Simulation summary

Formula, Case, Method, Remark, Result
amorphous InGaZnO4 (cooled at 3 K/ps), "O atom (bonded to 2 Ga and 1 Zn; 3.03 Å from the defect) at an O vacancy with one H 2.3 Å away (charge -1; as H on metal; the missing O was bonded to 2 In and 1 Ga; the metals nearest to the vacant site are Ga at 1.4 Å, In at 1.8 Å, In at 2.2 Å, Ga at 3.3 Å and Zn at 3.5 Å)", HSE06 on r²SCAN geometries, "such values missed their lab check; a learned potential made the glass; metals trap two of the electrons, and in HSE06 such forms are almost never as stable as charge +1", ¹⁷O quadrupole coupling constant (C_Q) 5.56 MHz
"indium gallium oxide (amorphous, 2 In per 1 Ga)", "O atom (neighbours Ga at 1.88 Å (which has 5 O), In at 2.03 Å (4 O), In at 2.28 Å (6 O), In at 2.31 Å (6 O); 3.87 Å from the defect) at an O vacancy (charge +2; the missing O was bonded to 2 In and 1 Ga; nearest metals Ga at 2.0 Å, In at 2.0 Å, In at 2.5 Å, In at 3.4 Å and In at 3.4 Å)", LAK on r²SCAN geometries, such values missed their lab check; a learned potential made the glass, ¹⁷O quadrupole coupling constant (C_Q) -2.92 MHz; electric field gradient asymmetry parameter 0.48
amorphous indium gallium zinc oxide with an atomic ratio of In:Ga:Zn = 5:1:6, "O atom (bonded to 2 In and 2 Zn; 3.53 Å from the defect) at interstitial H (charge +1; as a hydroxyl; nearest metals Zn at 2.4 Å, Ga at 2.6 Å, Zn at 2.6 Å, Zn at 2.7 Å and In at 2.8 Å)", HSE06 on r²SCAN geometries, such values missed their lab check; a learned potential made the glass, ¹⁷O quadrupole coupling constant (C_Q) -2.23 MHz
amorphous indium gallium zinc oxide with an atomic ratio of In:Ga:Zn = 3:1:2, "O atom (bonded to 1 In, 1 Ga and 2 Zn; to 2 In, 1 Ga and 1 Zn without the defect; 3.15 Å from the defect) at interstitial H (charge -1; as a hydroxyl; nearest metals Zn at 2.4 Å, Zn at 2.5 Å, Ga at 2.9 Å, Ga at 3.2 Å and In at 3.3 Å)", LAK on r²SCAN geometries, "such values missed their lab check; a learned potential made the glass; it may ionize in a larger cell; metals trap two of the electrons, and in HSE06 such forms are almost never as stable as charge +1; includes a lasting rearrangement of the glass", ¹⁷O quadrupole coupling constant (C_Q) -3.08 MHz